Within DFT (r2SCAN), S substituting for Ir at the Σ3 (111)[1-10] symmetric tilt grain boundary in IrAl with the CsCl structure (substituting on the most open Ir site, one solute atom per 0.62 nm²) (remark: not checked against measurements; the solute relaxes over 1 Å off that site) is found to have a segregation energy from a substitutional site in bulk IrAl (negative if bound) of -2.57 eV.